DFT results

r²SCAN run on Fe2Pd5Pt2 (C2/m) finished: C11 = 276 GPa, C12 = 191 GPa, C13 = 130 GPa, C22 = 254 GPa, C23 = 168 GPa, C33 = 288 GPa
r²SCAN run on SrAu3Ga (P63/mmc) finished: real relative permittivity (n² − k²) at 633 nm = -5.3, absorptive part ε2 of the complex permittivity for 633 nm light = 15